DFT results

Sc6Ir3NiPd2 (space group Cmmm) was studied in DFT (r2SCAN), where its average distance from Ni to its 14 nearest neighbors equals 2.982 angstrom. Within DFT-PBEsol, PdNiCo4Fe6 (space group C2/m, #12) is found to have an average distance from Ni to its 14 nearest neighbors of 2.625 angstrom and an average distance from Pd to its 14 nearest neighbors of 2.644 angstrom.